Calculated properties

According to r²SCAN, the recoil ejection of SiF from the surface of (100) silicon substrate, originally bare with buckled dimers in a p(2×2) pattern, that has taken up 5.1 × 10¹⁴ F atoms cm⁻² (kick along the outward normal to the group SiF as a whole, which has 3 Si-Si bonds to the surface and whose Si lies 1.51 Å below the highest atom, 1.18 nm² cell at 0 K) (remark: on a coarse k-mesh that may miss the band edges) has a calculated band-gap energy of the slab before the impulse is applied of 1.04 eV.